First-principles data

| Compound | Case | Functional | Remark | Surface excess energy per unit area, averaged over both sides and referenced to the equally strained crystal [J m⁻²] | Energy above the unstrained bulk P21/c phase [meV per cation] |
|---|---|---|---|---|---|
| free-standing (011) slab of polar orthorhombic (Pca21) Hf0.5Zr0.5O2 with 8 cation layers | c is the polar axis, cation planes alternate between Hf and Zr, in-plane strain -1.5% (biaxial), nothing adsorbed | HSE06 on r2SCAN+rVV10 geometries | not checked against measurements; includes the effect of the field from its faces' net charge; it may have no barrier to the lower form; only metastable | 1.694 | 564.9 |